Calculated properties

Task: estimate the r2SCAN+rVV10 result for Cs2PdCl2F2 (space group Cmmm).
Answer: field gradient Vzz (Cs) 7.81 ×10²¹ V/m², field gradient's asymmetry (Cs) 0.26, quadrupole coupling size (Cs) 0.647 MHz, highest NQR line (Cs) 0.138 MHz, field gradient Vzz (Cl) 17.3 ×10²¹ V/m² and field gradient's asymmetry (Cl) 0.06

Task: estimate the r²SCAN result for Ni2Zn (space group P-3m1).
Answer: field gradient Vzz (Zn) 0.20 ×10²¹ V/m², field gradient's asymmetry (Zn) 0.00, quadrupole coupling size (Zn) 0.591 MHz and highest NQR line (Zn) 0.177 MHz

Q: What does r2SCAN+rVV10 give for Ca(SH)Cl (space group C2/m)?
A: The field gradient Vzz (Ca) is 1.27 ×10²¹ V/m², the field gradient's asymmetry (Ca) is 0.09, the quadrupole coupling size (Ca) is 1.25 MHz, the highest NQR line (Ca) is 0.268 MHz, the field gradient Vzz (H) is 2.29 ×10²¹ V/m² and the field gradient's asymmetry (H) is 0.01.

Task: estimate the r²SCAN result for NiTiZr (space group P4/nmm).
Answer: field gradient Vzz (Zr) -0.13 ×10²¹ V/m², field gradient's asymmetry (Zr) 0.00, quadrupole coupling size (Zr) 0.571 MHz, highest NQR line (Zr) 0.171 MHz, field gradient Vzz (Ti) 2.20 ×10²¹ V/m² and field gradient's asymmetry (Ti) 0.00